Task: estimate the RPBE ΔSCF on r²SCAN+rVV10 geometries result for a surface Ru atom (bonded to 6 Al and 4 Ru, and to O of the adsorbate; level with the adsorbate-free surface's top heavy atom) beside intact adsorbed Ti(OMe)4 on clean (110) surface of RuAl (areal coverage of 1.00 per square nanometer) (remark: its lab check passed, but had no case like this).
Answer: Ru 3d5/2 binding energy shift relative to the substrate peak 0.16 eV